DFT results

The reaction MoCl5 → MoCl4* + Cl* at a full inhibitor layer of 3-hexyne (bound by hexyne → C6H9* + ½ H2; 3.2 per nm²), less one molecule per cell, on clean Ru(0001) (1.57 nm² cell) was studied in r²SCAN+rVV10 (remark: an unconfirmed saddle), where its Bader charge on the reacting Ru atom in the transition state equals 0.13 e, its Bader charge on the reacting Mo atom in the transition state equals 1.45 e and its Bader charge on the reacting Cl atom in the transition state equals -0.51 e.

An ordered monolayer of the thiol C10H5F17S (R-SH → RS* + H*, R = 1H,1H,2H,2H-perfluorodecyl, H* on a surface anion) on clean (0001) facet of α-phase Al2O3 was studied in BEEF-vdW on rev-vdW-DF2 geometries (remark: not checked against measurements; a small difference, which magnifies errors; at one density or more, a surface atom has sunk, which raises the work function, and another form may be as low), where its ΔE per added molecule (2.04 → 2.56 molecules/nm², ΔE < 0 favorable) equals -0.5 eV.

Within ωB97X-D3(BJ), the gas-phase abstraction Ni(acac)2 + Cl → Ni(CH3C(O)CHC(CH2)O)(acac) + HCl (acac: acetylacetonate) (remark: a ground state's spin is unsure) is found to have an activation entropy at 298 K and 1 bar (from separated reactants, quartet path) of -120.3 J/(mol K) and a zero-point contribution to the activation enthalpy (from separated reactants, quartet path) of -18.0 kJ/mol.

Within RPBE on r²SCAN geometries, Li replacing W at the coherent twin interface with (112) twin plane in cubic tungsten (W) (Im-3m, #229) (remark: not checked against measurements; the reference site may not be converged) is found to have a ΔE_seg (site adjacent to the fault plane, nearest position, negative = segregation favored) of 0.225 eV and a ΔE_seg (most favorable site near the fault, negative = segregation favored) of -0.200 eV.

F_i-F_i in gallium nitride (GaN) (charge -1, spin 1/2, about Cs symmetry, nucleus: N with 4 Ga at 1.92 to 1.97 Å, 2.69 Å from the atom with the most spin, mean of 2 alike) was studied in HSE06, where its ¹⁴N A-tensor eigenvalue of smallest magnitude equals 6.73 MHz, its ¹⁴N principal hyperfine coupling constant (middle by magnitude) equals 6.76 MHz, its A(¹⁴N) principal value (largest in magnitude) equals 15.1 MHz and its core polarisation term of the ¹⁴N isotropic HFCC equals -2.50 MHz.

An O vacancy holding one H (charge 0; as H on metal; the missing O was bonded to 2 Ga and 1 Zn; nearest metals In at 1.9 Å, Zn at 2.2 Å, Ga at 2.7 Å, In at 3.0 Å and Ga at 3.1 Å) in a-In–Ga–Zn–O with cation ratio In:Ga:Zn = 1:1:2 was studied in HSE06 on r²SCAN geometries (remark: not checked against measurements; a learned potential made the glass; it may ionize in a larger cell; this form is never the stable one in HSE06), where its root-mean-square width of the entire electron spin resonance spectrum arising from indium, gallium and hydrogen hyperfine interactions equals 449.7 mT, its standard deviation of the complete electron paramagnetic resonance line shape from hyperfine coupling to all indium, gallium and hydrogen nuclei but the single largest contributor equals 7.1 mT and its spin delocalization (participation ratio, fraction of the ~160-atom cell) equals 0.034.

Within a mean-field microkinetic model on RPBE//rev-vdW-DF2 (worse than guessing on published processes), thermal ALD of NiAl on Al/Ni-terminated NiAl(110) from Ni(iPr-dad)2, then AlI3, then H2 (doses: 10 Pa for 2 s then 100 Pa for 10 s then 100 Pa for 10 s, with 5 s purges, iPr-dad: 1,4-diisopropyl-1,4-diazabutadiene) (remark: this model missed its lab check; the model has no sink for the precursor's carbon, so any that stays limits growth; no growth of NiAl; that may be false, as this functional puts deposition too far uphill) is found to have a net per-cycle Al growth at 400 °C of 0.00 atoms/nm² and a net per-cycle Ni growth at 400 °C of 0.00 atoms/nm².

The reaction RuO4 → RuO4* (with its Ru=O added across a bond of the surface's Si, which opens) on amorphous SiO2 with 4.1 Si-CH3 per nm² (1.45 nm² cell, gas at 10 Pa) was studied in transition-state theory on optB88-vdW//r²SCAN+rVV10 (remark: r2SCAN+rVV10 missed its lab check on sticking probabilities; a lower, reacted state exists; may include the release of crowding strain; one patch of a glass that a learned potential made; the product can fall back, so it assumes a further step that takes 1 s; the slab may have a lower form; with estimated vibrations), where its lg(r_net / s⁻¹) per site, competing pathways excluded, T = 150 °C equals -18.0, its lg(r_net / s⁻¹) per site, competing pathways excluded, T = 250 °C equals -17.0, its lg(r_net / s⁻¹) per site, competing pathways excluded, T = 350 °C equals -16.2 and its lg(r_net / s⁻¹) per site, competing pathways excluded, T = 450 °C equals -15.7.

Si–Si scission by aqueous N(CH3)4⁺/OH⁻ in Si(SiH3)2(OH)-SiH3 (Si cluster model) (3 further explicit waters, etchant at 1 mol/L, its parts already together, associative path) was studied in PBE0-D3(BJ)/SMD//B3LYP-D4 (remark: this method missed its lab check), where its complexation free energy at 25 °C (reactant complex minus separated reactants) equals -22.2 kJ/mol, its Gibbs free energy change at 25 °C from the separated reactants to transition state 1 (Si-O bond-forming step) equals 33.6 kJ/mol, its Gibbs free energy at 25 °C of adduct intermediate Int1 referenced to the infinitely separated reactants equals 8.0 kJ/mol, its Gibbs free energy of TS2 (Si–Si bond cleavage) relative to the separated reactants at 25 °C equals 22.8 kJ/mol, its Gibbs free energy of the second intermediate (bond cleaved, new group on the central atom) relative to the separated reactants at 25 °C equals -1.0 kJ/mol and its Gibbs energy ΔG of transition state 3 (hydrogen transfer step) with respect to infinitely separated reactants at 25 °C equals -1.1 kJ/mol.

Within HSE06, orthorhombic Ni3Zr2Si4 (Cmce, #64) (r2SCAN structure, axes a < c < b) is found to have a specific Sharvin conductance, (001) plane of 0.394 ×10¹⁵ S/m², a specific Sharvin conductance, (100) plane of 0.436 ×10¹⁵ S/m², a specific Sharvin conductance, (010) plane of 0.235 ×10¹⁵ S/m², a specific Sharvin conductance, (110) plane of 0.426 ×10¹⁵ S/m², a specific Sharvin conductance, (101) plane of 0.424 ×10¹⁵ S/m² and a specific Sharvin conductance, (011) plane of 0.372 ×10¹⁵ S/m².

Within HSE06 (partly with r²SCAN force constants) + T-matrix and Boltzmann transport, the point defect Ce_C in cubic carbon (C) (Fd-3m, #227) (charge +2, no free-carrier scattering, 1e20 defects/cm³, 300 K, relaxation-time approximation) (remark: the same calculation in r2SCAN missed its lab check on dopants that give free carriers; from a small supercell, whose images affect the defect strongly) is found to have a phonon frequency at 50% cumulative lattice thermal conductivity of 12 THz and a phonon MFP at 50% thermal conductivity accumulation of 110 nm.

Within r²SCAN+rVV10, an unsupported 8-cation-layer (011) slab cleaved from ferroelectric o-ZrO2 (Pca21) (polar axis c, at +3% biaxial strain, bare, faces named by its polarization as cut) (remark: not checked against measurements; the film left that phase as it relaxed, and what it became depends on the search) is found to have an interlayer separation Δz between cation planes 7 and 8 (plane 1 at the positive polar surface) of 1.030 Å.

Within PBEsol, an ordered alloy with Si substituting for 1 of 8 N atoms in aluminum nitride (AlN) (P63mc, #186) (wurtzite structure, neutral Al8N7Si cell of symmetry P3m1, in shear on (10-10) along [-12-10], other stresses relaxed) (remark: not checked against measurements; earlier instabilities weren't tested) is found to have an ideal shear strength (first maximum of the true stress) of 11.0 GPa, a critical engineering shear strain at the stress peak of 26.5 % and a Δτ_ideal/τ_ideal(pure host) of -34.5 %.

Within HSE06-D3(BJ)//r²SCAN+rVV10, the reaction Ga* + F* + Hhfac(g) → Ga(hfac)* + HF(g) at a top Ga atom (originally bonded to 3 F and 2 O) on fluorinated beta-Ga2O3(010), 11.6 F/nm² (1.37 nm² cell) (remark: not checked against measurements; a state may be metastable; the surface is metastable, as it has a lower form) is found to have an energy of reaction for ligand uptake of -0.59 eV.

Al(CH3)2ClI(a) → Al(CH3)ClI(a) + CH3(a), θ-CuAl2(001), Al termination was studied in optB88-vdW//rev-vdW-DF2 (remark: this method puts whole depositions too far uphill), where its reaction energy relative to isolated adsorbed species, without coadsorbate interactions equals -0.27 eV.

PH3 adsorbed on Cl-passivated Si(100)-2×1 with each dimer atom bonded to one Cl (1.18 nm² cell) was studied in transition-state theory on ωB97M-V//r²SCAN+rVV10 (remark: not checked against measurements), where its Arrhenius activation energy Ea,des for desorption of the intact molecule, T = 250 °C equals 0.05 eV, its log10 of the rate coefficient for molecular desorption in s⁻¹ at 150 °C equals 12.7, its log10 of the rate coefficient for molecular desorption in s⁻¹ at 250 °C equals 12.9, its log10 of the rate coefficient for molecular desorption in s⁻¹ at 350 °C equals 12.9 and its log10 of the rate coefficient for molecular desorption in s⁻¹ at 450 °C equals 12.9.